interstitial hydrogen near the interfaces of SiO₂ on the polar basal faces of 4H-SiC, 1.6 Å into the amorphous SiO2 from interface 1, the Si face, (0001), of 4H-SiC against SiO2, bonded to 1 O at charge +1, bonded to 1 Si at charge -1 / HSE06 (remark: one site in one model; one charge is only metastable; the H stays a proton, with its electrons on the stack's own atoms; this method missed its lab check) / transition level above valence band of 4H-SiC (+1/0) 3.28 eV / transition level below conduction band of 4H-SiC (+1/0) -0.14 eV / transition level above valence band of amorphous SiO2 (+1/0) 5.52 eV / transition level below conduction band of amorphous SiO2 (+1/0) 1.95 eV